As measured, ZrS2 (P-3m1) has a cohesive energy of 5.98 eV per atom (heats of formation). As measured, ZrS2 (hexagonal, P-3m1) has a density of 3.82 g/cm³ (theoretical density).
Task: estimate the r²SCAN+rVV10 result for ZrS2 (P63/mmc).
Answer: volumetric mass density 3.84 g/cm³ and atomisation energy per atom 5.63 eV/atom

Q: What does r²SCAN+rVV10 give for Bi4Pb3Pd3 (Fmmm)?
A: The volumetric mass density is 11.44 g/cm³, the signed distance to the hull of all other phases (positive above) is 39 meV/atom, the atomisation energy per atom is 3.45 eV/atom and the total DOS at the Fermi energy is 0.44 per eV per atom.